Calculated properties

compound, space group, system, theory, remark, result
α-quartz GeO2, -, (Si_Ge + N_O) complex, PBE0, -, transition level above valence band (+1/0) 1.98 eV; transition level above valence band (0/-1) 4.03 eV
CuBS2, I-42d, "B–Cu antisite pair, charge: 0", r²SCAN, -, energy to exchange two nearby atoms 2.48 eV
RbH2PO2, Pnma, "(210) slab, H termination above O", r²SCAN, -, tensile surface stress averaged over directions -0.1 N/m
Na2PdO2, Immm, Mg_Na, r²SCAN with HSE06 band edges, further charges may be stable, zero phonon line (hole capture at charge 0) 2.00 eV; relaxation energy (hole capture at charge 0) 0.85 eV; mean phonon energy (hole capture at charge 0) 55 meV; lower bound on the Huang Rhys factor (hole capture at charge 0) 15.6; classical barrier to nonradiative capture (hole capture at charge 0) 0.39 eV; emission peak if radiative (hole capture at charge 0) 1.15 eV
α-La2WO6, -, W_i, HSE06, -, transition level above valence band (+6/+5) 1.97 eV; transition level below conduction band (+6/+5) 2.37 eV; transition level above valence band (+3/+2) 3.06 eV; transition level below conduction band (+3/+2) 1.28 eV; transition level above valence band (+2/+1) 3.67 eV; transition level below conduction band (+2/+1) 0.67 eV
Pb3GeO5, P2_1, -, r²SCAN with HSE06 band edges, -, n type limit below conduction band 0.33 eV
4H-SiC, P63mc, Si on C's site next to interstitial C, HSE06, -, binding energy (positive if they attract) (Si_C(0) + C_i(0) → Si_C–C_i(0)) 1.31 eV
Na3Mn2SbO6, C2/m, "(10-1) surface, ending in O over Na3Mn2SbO4", r²SCAN+U, -, outer atoms move out from slab middle (O) -0.12 Å
AgMgGaF6, P-31c, "Sr_Ag, at the chemical potential limit most favorable to the defect", r²SCAN with HSE06 band edges, further charges may be stable, formation energy with Fermi level in mid gap 0.95 eV
Bi2Ga4O9, Pbam, "(010) slab, Bi (out of BiGa) termination above 2 O, Ga (out of BiGa), O, O, Ga2O, O, O, BiGa, 2 O, 2 O, BiGa and O", r²SCAN, -, outer atoms move out from slab middle (Bi) -0.09 Å
Pb2ZrTiO6, R3m, H_i, HSE06, -, transition level above valence band (+1/0) 3.25 eV; transition level below conduction band (+1/0) 0.65 eV; transition level above valence band (0/-1) 3.29 eV; transition level below conduction band (0/-1) 0.61 eV
SrSnBi, Cmcm, -, r²SCAN+rVV10, -, nearest neighbours (Sn–Bi) 2.94 Å; nearest neighbours (Sr–Bi) 3.32 Å
Li3Zn2SbO6, C2/m, Co_Zn, HSE06, -, transition level above valence band (+2/+1) 0.26 eV; transition level below conduction band (+2/+1) 4.29 eV; transition level above valence band (+1/0) 1.69 eV; transition level below conduction band (+1/0) 2.85 eV
La2O2Se, P-3m1, "O_i, at the chemical potential limit most favorable to the defect", r²SCAN with HSE06 band edges, further charges may be stable, formation energy with Fermi level in mid gap -0.21 eV
Sr3YCoO6, R-3c, "(11-20) slab, 2 Sr termination above 2 O", r²SCAN+U, -, tensile surface stress averaged over directions 0.9 N/m
YBiO4, C2/c, "(021) slab, half a layer of O termination above O, half a layer of O and O", r²SCAN, -, surface energy 0.85 J/m2